When the (101) surface of Ag2GaAlSe4 (space group I-4) (ending in Se over Al, from the bulk band edges) is calculated with r2SCAN+rVV10, the electron affinity is 4.61 eV.
When the (100) face of Rb2CrF5 (rubidium chromium fluoride) (space group Pnma, no. 62) (terminated by Rb (out of RbCr), with 2 F, F, Cr (out of RbCr), Rb2F4 and RbCr beneath, from the bulk band edges) is calculated with r2SCAN+U, the electron affinity is 1.80 eV.
When the (100) face of SrFe3(P2O7)2 (space group P21/c, no. 14) (terminated by a half layer of FeO2, with O beneath, from the bulk band edges) is calculated with HSE06, the electron affinity is 2.67 eV.
We ran HSE06 on the (111) surface of BaTi6O13 (space group P-1) (ending in O over 2 O and Ti, from the bulk band edges) and found that its electron affinity is 3.53 eV.
When the (110) face of InAlP2 (indium aluminum phosphide) (space group I-42d, no. 122) (P-terminated, with InAl beneath, from the bulk band edges) is calculated with r²SCAN, the electron affinity is 3.71 eV.
When the (010) face of BaZnF4 (barium zinc fluoride) (space group Cmc21, no. 36) (F-terminated, with F and Ba beneath, from the bulk band edges) is calculated with r²SCAN, the electron affinity is 2.20 eV.
When the (10-11) face of Mg3BiSb (magnesium bismuth antimonide) (space group P3m1, no. 156) (Mg-terminated, with Bi beneath, from the bulk band edges) is calculated with r2SCAN+rVV10, the electron affinity is 3.25 eV.
We ran r2SCAN+U on the (110) face of Ca2MnO4 (calcium manganese oxide) (space group I4/mmm, no. 139) (terminated by a half layer of O, with Ca2MnO2 beneath, from the bulk band edges) and found that its electron affinity is 4.88 eV.
When the (11-20) face of cinnabar-type HgSe (Hg-terminated, with 2 Se and 2 Hg beneath, from the bulk band edges) is calculated with HSE06, the electron affinity is 4.38 eV.
We ran HSE06 on the (101) face of YAsTe (space group Pnma, no. 62) (YTe-terminated, with Te beneath, from the bulk band edges) and found that its electron affinity is 3.72 eV.
We ran r2SCAN+U on the (001) face of CoNbO4 (cobalt niobium oxide) (space group C2/m, no. 12) (terminated by 2 O, with Co beneath, from the bulk band edges) and found that its electron affinity is 5.18 eV.
When the (0001) surface of Sb2TeSe2 (space group R-3m) (ending in Se over Sb, from the bulk band edges) is calculated with r2SCAN+rVV10, the electron affinity is 4.78 eV.